Computed values

We ran r²SCAN on largely disordered LaTa on top of amorphous zirconia, with 4.5 interfacial O atoms per nm² (remark: a learned potential made the glass) and found that its metal work function after separation from the dielectric is 2.817 eV.

We ran r2SCAN+rVV10 with HSE06 band edges on rhombohedral yttrium oxyfluoride (0001) covered by titanium disilicide (010) (Fddd) (remark: this method failed a lab check: a barrier's change between two metals on one substrate) and found that its n-type barrier height is 2.21 eV and its p-type barrier height is 4.45 eV.

We ran a dielectric-dependent hybrid+SOC on the β-Al₀.₂₅Ga₁.₇₅O₃/β-Al₀.₂₅In₀.₅Ga₁.₂₅O₃ heterojunction, pseudomorphic on β-Ga₂O₃(010) (remark: this method failed a lab check: barrier for holes) and found that its Ev(β-Al₀.₂₅Ga₁.₇₅O₃) - Ev(β-Al₀.₂₅In₀.₅Ga₁.₂₅O₃) is -0.121 eV.

We ran r2SCAN+rVV10 on a titanium dioxide (100) (P4₂/mnm)/X₁-La₂SiO₅(010) junction and found that its work of separation W_sep is 0.88 J m-2, its shortest nearest-neighbour distance across the interface is 1.81 Å and its interface dipole (ID) is 1.21 eV.

We ran r2SCAN+rVV10 on P6/mmm YbSi2(10-11) on F-43m AlAs(110) (remark: this method failed a lab check: work of separation) and found that its work of separation W_sep is 1.29 J m-2.

When nickel diantimonide deposited on O-terminated diamond(111) is calculated with r²SCAN, the areal energy density of the interface is -1.55 J m-2.

When tellurium dioxide (100) with a titanium aluminide (101) overlayer is calculated with r2SCAN+rVV10 (remark: the interface didn't stay intact; this method failed its lab check), the work of separation W_sep is 4.40 J m-2, the work of adhesion Wad (at most 2γ_metal) is 4.09 J m-2 and the θc is 0 degrees.

We ran r2SCAN+rVV10 on a hexagonal indium nitride (0001)A/indium monoselenide (0001) (P6̄m2) junction and found that its work of separation W_sep is 0.55 J m-2 and its shortest nearest-neighbour distance across the interface is 1.81 Å.

When a cubic cobalt(II) oxide (100)/cubic magnesium aluminate (100) junction is calculated with r2SCAN+rVV10, the shortest nearest-neighbour distance across the interface is 1.83 Å.

When a rhombohedral gallium oxide (011̄2)/orthorhombic nickel monosilicide (001) junction is calculated with r2SCAN+rVV10 (remark: an idealized interface; this method failed its lab check), the inverse interfacial capacitance density at fixed ionic positions is -0.2 m²/F and the clamped-ion EOT penalty is -0.1 Å.

When ScAg deposited on SiGe(001) is calculated with r²SCAN, the areal energy density of the interface is -0.40 J m-2.

We ran r2SCAN+rVV10 with dielectric-dependent hybrid r2SCAN band edges on F-43m CuBr(110) on Fd-3m Si(110) (remark: not checked against measurements) and found that its Ev(CuBr) - Ev(Si) is -1.08 eV and its Ec(CuBr) - Ec(Si) is 0.49 eV.

When a hexagonal gallium(II) sulfide (0001)/tetragonal lanthanum oxytelluride (101) junction is calculated with r2SCAN+rVV10, the work of separation W_sep is 0.35 J m-2, the shortest nearest-neighbour distance across the interface is 3.14 Å and the interface dipole (ID) is 1.20 eV.

When an orthorhombic Fe₃Al₂Si₄(001)/trigonal lanthanum oxide (0001) junction is calculated with r2SCAN+rVV10 (remark: this method failed a lab check: work of separation), the work of separation W_sep is 1.80 J m-2.

We ran r²SCAN on the silicon/amorphous magnesium pyrophosphate interface (remark: a learned potential made the glass; this method failed its lab check) and found that its density of the dielectric is 2.420 g/cm^3 and its ε∞ of the gate dielectric is 2.218.

We ran r2SCAN+rVV10 on a tetragonal lanthanum oxychloride (001)/tetragonal yttrium phosphate (110) junction and found that its work of separation W_sep is 0.51 J m-2, its shortest nearest-neighbour distance across the interface is 2.72 Å and its interface dipole (ID) is 0.00 eV.

When lanthanum aluminate (112̄0) with a palladium(001) overlayer is calculated with r2SCAN+rVV10 (remark: this method failed a lab check: a work of adhesion's change between two substrates), the work of separation W_sep is 1.37 J m-2, the work of adhesion Wad (at most 2γ_metal) is 1.37 J m-2 and the θc is 110 degrees.

When a cubic NiMnSb(100)/cubic boron phosphide (110) junction is calculated with r2SCAN+rVV10, the shortest nearest-neighbour distance across the interface is 1.95 Å and the interface dipole (ID) is -1.65 eV.

We ran r2SCAN+rVV10 on a B2 HoMg(110)/cubic beryllium selenide (110) junction and found that its shortest nearest-neighbour distance across the interface is 2.79 Å and its interface dipole (ID) is -0.10 eV.

We ran r2SCAN+rVV10 with HSE06 band edges on Pm-3m LuPd(100) on Pca21 ZrO2(100) (remark: this method failed a lab check: a barrier's change between two metals on one substrate) and found that its n-type barrier height is 0.72 eV and its p-type barrier height is 4.78 eV.

When Mo0.25W0.75S2 on HfSSe is calculated with HSE06 with r2SCAN's spin-orbit shift, the theoretical Eg(HfSSe) is 1.411 eV and the theoretical Eg(Mo₀.₂₅W₀.₇₅S₂) is 2.048 eV.

We ran r2SCAN with HSE06 band edges on NbPd₃ deposited on aluminum nitride (0001̄) (remark: this method failed its lab check) and found that its n-type barrier height is 2.40 eV and its p-type barrier height is 3.21 eV.

We ran r²SCAN on O in Rh at 500 K and found that its Gibbs energy of GB segregation is -1.173 eV, its E_seg at the most stable site is -1.496 eV and its ΔV per solute atom is 11.909 Å³.

We ran r2SCAN with HSE06 band edges on ZrRu deposited on gallium nitride (101̄0) (remark: this method failed its lab check) and found that its n-type barrier height is 0.68 eV and its p-type barrier height is 2.48 eV.

We ran r2SCAN+rVV10 with HSE06 band edges on the hexagonal copper aluminum oxide (101̄0)/cubic zinc selenide (100) heterointerface and found that its Ev(CuAlO₂) - Ev(ZnSe) is -1.29 eV and its Ec(CuAlO₂) - Ec(ZnSe) is -0.13 eV.

When P6/mmm NbAu2(11-20) on P-3m1 HfTe2(0001) is calculated with r2SCAN+rVV10, the work of separation W_sep is 1.05 J m-2, the shortest nearest-neighbour distance across the interface is 2.72 Å and the contact potential difference is 0.35 eV.

We ran dielectric-dependent PBE0 on the 1L-MoSe₂/amorphous Ho₂Mg₂O₅ interface (remark: a learned potential made the glass; this method failed its lab check; 4f levels left out) and found that its theoretical electronic band gap of the insulating layer is 5.732 eV.

When tetragonal boron phosphate (100) covered by cubic titanium nitride (100) is calculated with r2SCAN+rVV10 with HSE06 band edges (remark: this method failed a lab check: a barrier's change between two metals on one substrate), the n-type barrier height is 3.54 eV and the p-type barrier height is 6.10 eV.

We ran r2SCAN+rVV10 with HSE06 band edges on P-3m1 Ti2O(10-10) on Pa-3 MgTe2(100) (remark: this method failed a lab check: a barrier's change between two metals on one substrate) and found that its n-type barrier height is 0.18 eV and its p-type barrier height is 1.57 eV.

When I-42d AgInSe2(110) on P-4m2 InGaAs2(112) [zincblende (110)], fit 2 is calculated with r2SCAN+rVV10 with dielectric-dependent hybrid r2SCAN band edges (remark: not checked against measurements), the Ev(AgInSe₂) - Ev(InGaAs₂) is -0.64 eV and the Ec(AgInSe₂) - Ec(InGaAs₂) is -0.18 eV.

We ran a dielectric-dependent hybrid+SOC on the lanthanum scandate/SrHf₀.₅Ti₀.₅O₃ heterojunction, pseudomorphic on PrScO₃(001) (remark: this method failed a lab check: barrier for electrons) and found that its Ec(SrHf₀.₅Ti₀.₅O₃) - Ec(LaScO₃) is -1.668 eV.

We ran r2SCAN+rVV10 with HSE06 band edges on I-42m Cu2CdSnS4(001) on Pnma BaI2(100) and found that its Ev(Cu₂CdSnS₄) - Ev(BaI₂) is 1.65 eV and its Ec(Cu₂CdSnS₄) - Ec(BaI₂) is -1.17 eV.